First-principles data

When a dilute Mn dopant in NbS (P-6m2) is calculated with r2SCAN meta-GGA (remark: it replaces Nb; with a chemical potential of -0.09 eV for the replaced atom), the ΔH_sol (elemental solute reference) is 0.32 eV. When ZnCdTe2(001) surface (P-4m2) (outermost layer a half layer of Cd, subsurface Te) is calculated with r2SCAN+rVV10, the calculated band gap at the surface is 1.38 eV. We ran r2SCAN+rVV10 with HSE06 band edges on the H interstitial (H_i) in GeS2 (P4_2/nmc) and found that its number of unpaired electrons in the +1 charge state is 0.00, its number of unpaired electrons in the 0 charge state is 1 and its number of unpaired electrons in the -1 charge state is 0.00. We ran r2SCAN with HSE06 band edges on a Zr-on-Sr antisite (Zr_Sr) in TiZr3Sr4O12 (P-1) (lattice site 2i, frac. coords [0.5, 0.98, 0.74]) (remark: further charges may be stable) and found that its full width at half maximum of the emission band at 300 K for hole capture at charge +1 is 0.68 eV.